Simulation summary

Crystal; Space group; Theory; Resistivity times mean free path along worst axis [×10⁻¹⁶ Ω m²]
Hf10Ge7; P-31m; r2SCAN; 41.8